Computed values

We ran HSE06 on ZrTi3Si3Ge (space group Pm) and found that its density of states N(E) averaged over approximately EF ± 0.2 eV is 0.244 states/eV per atom.